First-principles data

According to r²SCAN+rVV10, initially bare monoclinic HfO2(-111), after replacing 1.5 O per nm² by S (1.31 nm² cell) has a Bader charge state (average net charge) of newly added S attached to 3 Hf of -1.22 e and a mean S-Hf bond length for added S bonded to 3 Hf of 2.602 angstrom.
According to r²SCAN+rVV10, initially bare wurtzite ZnO(10$\bar{1}$0) with 1.5 O/nm² each replaced by 2 Br (1.34 nm² supercell) has a Bader charge state (average net charge) of newly added Br attached to 2 Zn of -0.53 e and a mean Br-Zn bond length for added Br bonded to 2 Zn of 2.485 angstrom.
According to r²SCAN+rVV10, initially bare Ge(100), with buckled dimers (p(2×2)), after adsorbing 6.3 HBr per nm² (1.28 nm² cell) (remark: a rebuilt layer, which a real surface needn't reach) has a Bader charge state (average net charge) of newly added Br attached to 1 Ge of -0.45 e and a mean Br-Ge bond length for added Br bonded to 1 Ge of 2.323 angstrom.
According to r²SCAN+rVV10, the (0001) surface of α-Al$_2$O$_3$ with 10.2 HF per nm² adsorbed on the clean surface (1.37 nm² supercell) (remark: a rebuilt layer, which a real surface needn't reach) has a Bader charge state (average net charge) of newly added H attached to 1 O of 0.64 e and a mean H-O bond length for added H bonded to 1 O of 0.975 angstrom.
At the r²SCAN+rVV10 level, a rearranged form of amorphous SiO2 with OH, after adsorbing 5.5 HCl per nm² (1.45 nm² cell) (remark: a rebuilt layer, which a real surface needn't reach; one patch of a glass that a learned potential made) shows a Bader charge state (average net charge) of newly added Cl attached to 1 Si of -0.78 e and a mean Cl-Si bond length for added Cl bonded to 1 Si of 2.023 angstrom.
At the r²SCAN+rVV10 level, Si(100) slab with HF uptake of 6.8 molecules per square nanometre, built from the bare p(2×2) surface with buckled dimers (1.18 nm² supercell) (remark: a rebuilt layer, which a real surface needn't reach) shows a Bader charge state (average net charge) of newly added H attached to 1 Si of -0.65 e and a mean H-Si bond length for added H bonded to 1 Si of 1.484 angstrom.
At the r²SCAN+rVV10 level, the Cu(110) surface carrying 1.4 adsorbed oxygen atoms per nm², with no termination before adsorption (0.72 nm² supercell) shows a Bader charge state (average net charge) of newly added O attached to 3 Cu of -1.03 e and a mean O-Cu bond length for added O bonded to 3 Cu of 1.896 angstrom.
At the r²SCAN+rVV10 level, In$_2$O$_3$(111) (bixbyite, initially clean) + 2.3 H(ads) per nm² (1.78 nm² supercell) (remark: electrons probably enter the slab's conduction band, so it's sensitive to the cell and method) shows a Bader charge state (average net charge) of newly added H attached to 1 O of 0.58 e and a mean H-O bond length for added H bonded to 1 O of 0.964 angstrom.
At the r²SCAN+rVV10 level, Si$_{0.5}$Ge$_{0.5}$(100)-(2×1) with one H per dimer atom, after substituting Cl for 0.8 H per nm² (1.23 nm² supercell) (remark: one random arrangement of the alloy) shows a Bader charge state (average net charge) of newly added Cl attached to 1 Si of -0.79 e and a mean Cl-Si bond length for added Cl bonded to 1 Si of 2.079 angstrom.
At the r²SCAN+rVV10 level, the W(110) surface carrying 14.2 adsorbed oxygen atoms per nm², with no termination before adsorption (0.85 nm² supercell) shows a Bader charge state (average net charge) of newly added O attached to 3 W of -1.07 e and a mean O-W bond length for added O bonded to 3 W of 2.049 angstrom.
According to r²SCAN+rVV10, 4H-SiC(0001), with one H on each top Si atom, after adsorbing 1.0 O per nm² (0.98 nm² supercell) (remark: on the hexagonally stacked one of this polytype's two terraces) has a mean Bader charge (added O bonded to 1 H and 1 Si) of -1.44 e, a mean O-Si bond length (added O bonded to 1 H and 1 Si) of 1.645 Å and a mean O-H bond length (added O bonded to 1 H and 1 Si) of 0.960 Å.
According to r²SCAN+rVV10, HBr-treated TiO$_2$ anatase (101) (bare before treatment, 1.7 HBr/nm² adsorbed) (1.16 nm² supercell) has a Bader charge state (average net charge) of newly added Br attached to 1 Ti of -0.56 e and a mean Br-Ti bond length for added Br bonded to 1 Ti of 2.468 angstrom.
According to r²SCAN+rVV10, Cl adsorbed on clean InP(110), coverage 12.2 nm⁻² (1.47 nm² supercell) (remark: a rebuilt layer, which a real surface needn't reach) has a Bader charge state (average net charge) of newly added Cl attached to 2 In of -0.62 e and a mean Cl-In bond length for added Cl bonded to 2 In of 2.597 angstrom.
At the r²SCAN+rVV10 level, initially bare TiN(100), after adsorbing 11.2 H per nm² (0.71 nm² cell) (remark: a rebuilt layer, which a real surface needn't reach) shows a Bader charge state (average net charge) of newly added H attached to 1 N of 0.38 e and a mean H-N bond length for added H bonded to 1 N of 1.019 angstrom.
According to r²SCAN+rVV10, HCl-adsorbed hydroxylated β-Ga$_2$O$_3$(010) (1.5 HCl/nm² on a surface with 5.8 terminal and 5.8 bridging OH/nm²) (1.37 nm² supercell) has a Bader charge state (average net charge) of newly added Cl attached to 1 Ga of -0.65 e and a mean Cl-Ga bond length for added Cl bonded to 1 Ga of 2.229 angstrom.
At the r²SCAN+rVV10 level, hydroxylated rutile SnO2(110), with 4.7 terminal OH and 4.7 bridging OH per nm², after adsorbing 6.2 HCl per nm² (1.29 nm² cell) (remark: sensitive to the slab's thickness) shows a mean Bader charge (added Cl held by hydrogen bonds alone) of -0.69 e.